Computed values

Calculations on gaseous cyclohexene with binary-encounter-Bethe (BEB) theory on G0W0 levels//ωB97X-D3(BJ) (remark: this method missed its lab check) yield a maximum total ionisation cross section by electron impact of 16.3 Å². With r²SCAN+rVV10, we obtain for a shorted capacitor of wurtzite Al0.67Sc0.33N (0001) between Pt(111) electrodes (8 cation planes thick, ordered alloy with zigzag chains of the rarer cation, fcc Pt strained to fit the film, abrupt single-domain model, with W in place of the metal of the electrode's first plane at its top interface, polarized toward the top interface, planes counted from the interface that the polarization points away from) (remark: not checked against measurements; an electrode reconstructed) an out-of-plane component of the cation–anion relative polar displacement for cation layer 7 of 0.49 Å and an out-of-plane component of the cation–anion relative polar displacement for cation layer 8 of 0.54 Å. With ωB97M-V//ωB97X-D3(BJ), we obtain for gaseous AsCl2(OiPr) (name: dichloro(isopropoxy)arsine) (remark: not checked against measurements; the ion is at best metastable) an ionization energy (adiabatic) of 9.76 eV. Calculations on Zn occupying the Al site at the (211) twin boundary in θ-CuAl2 (number of solute atoms per unit GB area = 2.71 nm⁻²) with PBEsol + Landauer transport (remark: the same calculation in r2SCAN missed its lab check on pure metals' clean boundaries; may include another fault beside the boundary; may not be converged) yield an additional specific resistance due to the solute of 0.080 fΩ m², a RA product of 0.947 fΩ m², an electron reflection coefficient R (mean) of 48.3 % and a Landauer conductance per unit area of 0.5104 ×10¹⁵ S/m². With r²SCAN with HSE06 band edges, we obtain for a calcium substitutional on gallium (Ca_Ga) in cubic ordered Ga0.875Al0.125As in F-43m (ordered-alloy host, defect on the 24g Wyckoff position with 4 As neighbours (mean distance 2.46 Å), growth extreme that favours the defect, μ_Ca − μ_Ca(elemental) = -2.56 eV, μ_Ga − μ_Ga(elemental) = -0.87 eV) (remark: not checked against measurements) a formation energy E_f of the defect with charge 0 for a Fermi level at the top of the valence band of 2.57 eV, a formation energy E_f of the defect with charge -1 for a Fermi level at the top of the valence band of 2.74 eV and an E_form (EF at midgap) of 2.00 eV. Calculations on an F atom (in F5W; bonded to W, and to Ru of the surface; one of 2 alike) of the adsorbed product of the step WF6 → WF5* + F* on Ru(0001) with a quarter monolayer of atomic oxygen adsorbed at hcp hollows in a (2×2) arrangement (surface coverage 0.99 nm⁻²) with r²SCAN on r²SCAN+rVV10 geometries (remark: the product may have lower forms) yield a Bader atomic charge q(F) in the electronic ground state of -0.68 e, a Bader charge of F with the core hole (hole charge included) of -0.02 e and an increase in the adsorbate's Bader electron population with the core hole (an overestimate of the charge transfer) of 0.57. Calculations on an O vacancy with added F near the interface of Al2O3 on As-terminated GaAs(001) (1.8 Å into the amorphous Al2O3 from interface 1, the upper As-terminated (001) face of GaAs against Al2O3) with HISS (remark: one site in one model; includes a wider rearrangement of the stack; its depth differs with its charge; not checked against measurements) yield a passivation reaction energy relative to F2 molecules, with the Fermi level at GaAs midgap (negative if exothermic) of -4.97 eV and a ΔEr of passivation by HF releasing 1/2 H2 (ΔEr < 0 exothermic), EF = midgap of GaAs of -1.93 eV. With rev-vdW-DF2, we obtain for the band of the bend of OH bonded to Ga and In (the higher in wavenumber of 2 such; one mode per cell) at the reacting site after the step O-H* + O-Si(SiCl3)Cl2* → (O)2Si(SiCl3)Cl* + HCl (earlier: Si2Cl6 binds at O-H and loses Cl as HCl; SiCl3 = trichlorosilyl) on amorphous InGaZnO4 with 6.9 OH per nm² (1.2 nm² cell) (remark: such values missed their lab check in r2SCAN+rVV10; one small patch, and a learned potential made the glass; the product may have lower forms) an ω_harm of 948 1/cm.